Simulation summary

Q: What does r2SCAN give for LaAuAl3 (space group I4mm)?
A: The resistivity rise at 300 K is 0.37 % per K, the resistivity at 77 K is 2.2 μΩ cm, the resistivity of 8nm wire along best of three axes at 300 K is 37 μΩ cm, the current weighted mean free path at 300 K is 17 nm, the Drude lifetime at 300 K is 19 fs and the electronic thermal conductivity by Wiedemann Franz at 300 K is 50 W/(m K).

Q: What does PBEsol+SOC give for Pd1 Th2 (space group I4/mcm)?
A: The resistivity rise at 300 K is 0.34 % per K, the resistivity at 77 K is 15 μΩ cm, the resistivity of 8nm wire along best of three axes at 300 K is 76 μΩ cm, the current weighted mean free path at 300 K is 2.5 nm, the Drude lifetime at 300 K is 6.5 fs and the electronic thermal conductivity by Wiedemann Franz at 300 K is 11 W/(m K).

Task: estimate the r2SCAN result for InSnSb (space group P3m1).
Answer: resistivity rise at 300 K 0.34 % per K, resistivity at 77 K 4.4 μΩ cm, resistivity of 8nm wire along best of three axes at 300 K 39 μΩ cm, current weighted mean free path at 300 K 8.4 nm, Drude lifetime at 300 K 6.7 fs and electronic thermal conductivity by Wiedemann Franz at 300 K 37 W/(m K)

Q: What does r2SCAN give for Ca4 Cu3 Zn1 (space group Pmm2)?
A: The resistivity rise at 300 K is 0.35 % per K, the resistivity at 77 K is 3.2 μΩ cm, the resistivity of 8nm wire along best of three axes at 300 K is 19 μΩ cm, the current weighted mean free path at 300 K is 9.9 nm, the Drude lifetime at 300 K is 15 fs and the electronic thermal conductivity by Wiedemann Franz at 300 K is 43 W/(m K).

Task: estimate the r2SCAN result for B1 Rh6 Ti2 (space group Fm-3m).
Answer: resistivity rise at 300 K 0.37 % per K, resistivity at 77 K 2.5 μΩ cm, resistivity of 8nm wire along best of three axes at 300 K 29 μΩ cm, current weighted mean free path at 300 K 7.1 nm, Drude lifetime at 300 K 13 fs and electronic thermal conductivity by Wiedemann Franz at 300 K 42 W/(m K)

Q: What does r2SCAN give for Ca3 Pd1 (space group Pnma)?
A: The resistivity rise at 300 K is 0.35 % per K, the resistivity at 77 K is 5.4 μΩ cm, the resistivity of 8nm wire along best of three axes at 300 K is 54 μΩ cm, the current weighted mean free path at 300 K is 11 nm, the Drude lifetime at 300 K is 26 fs and the electronic thermal conductivity by Wiedemann Franz at 300 K is 28 W/(m K).

Task: estimate the r2SCAN result for Sn1 Y1 Zn1 (space group P63/mmc).
Answer: resistivity rise at 300 K 0.35 % per K, resistivity at 77 K 5.6 μΩ cm, resistivity of 8nm wire along best of three axes at 300 K 71 μΩ cm, current weighted mean free path at 300 K 18 nm, Drude lifetime at 300 K 31 fs and electronic thermal conductivity by Wiedemann Franz at 300 K 23 W/(m K)

Task: estimate the PBEsol+SOC result for CrB-type HfNi.
Answer: resistivity rise at 300 K 0.35 % per K, resistivity at 77 K 5.9 μΩ cm, resistivity of 8nm wire along best of three axes at 300 K 37 μΩ cm, current weighted mean free path at 300 K 5.2 nm, Drude lifetime at 300 K 11 fs and electronic thermal conductivity by Wiedemann Franz at 300 K 24 W/(m K)